First-principles data

At the r2SCAN meta-GGA level, a neutral Li interstitial in α-OsP4 (P-rich environment, 30 atoms per supercell) shows a defect formation energy of 1.29 eV.
According to r2SCAN+SOC, Hf2Zr2C3O (R-3m) has a density of electronic states g(E) within roughly 0.4 eV on either side of the Fermi level of 0.280 states/eV per atom.
According to DFT (PBEsol), Li incorporated on the Hg sublattice in Mg3Cd2HgS6 (P3m1) (1/4 substitution) has a substitution energy of -0.88 eV.
At the HSE06 hybrid DFT level, a neutral Ti vacancy in Ti2ZnAl3 (P63/mmc) (36-atom cell) shows a density of electronic states g(E) within roughly 0.4 eV on either side of the Fermi level of 0.379 states/eV per atom.
At the r2SCAN meta-GGA level, the SrSO3(0 1 0) surface (P2_1/m) (film 7.9 angstroms in thickness) shows a calculated minimum direct band gap of 4.674 eV.
At the N12 level, a neutral vacancy on the O sublattice (3-fold site) in RbAmCO5 (P6_3/mmc) (supercell size: 48 atoms, reference: pure elements) (remark: doubtful: it includes the strain energy of another functional's geometry) shows a defect formation energy of 4.50 eV.
At the r2SCAN meta-GGA level, the (110) surface of NiVO4 (C2/c) (4.5 Å film) shows an electron affinity χ of 6.83 eV.
According to DFT (PBEsol), ZrPtPd2 (P4/mmm) (remark: doubtful: the average over energy may be far from the value at the Fermi level itself, and can even change the other way) has a density of electronic states g(E) within roughly 0.4 eV on either side of the Fermi level of 0.465 states/eV per atom.
According to PBEsol+D3, Sn incorporated on the Te sublattice (site 1 of 5) in In2Te5(I) (Cc) (x_Sn = 5%) has a calculated largest spacing between adjacent energy levels near the Fermi level of 0.323 eV and a calculated HOMO-LUMO gap of 0.323 eV.
According to rMS-RPBEl, the AuAl(1 0 0) surface (P4/nmm) (film 10.6 angstroms in thickness) has a vacuum work function of 4.44 eV.
At the HSE06 hybrid DFT level, Pd incorporated on the Pt sublattice in BaPtGe3 (I4mm) (1/5 substitution) shows a density of electronic states g(E) within roughly 0.4 eV on either side of the Fermi level of 0.288 states/eV per atom.
At the HSE06 hybrid DFT level, Al incorporated on the Mg sublattice in MgMoPt6 (P4/mmm) (1/4 substitution) shows a density of electronic states g(E) within roughly 0.4 eV on either side of the Fermi level of 0.477 states/eV per atom.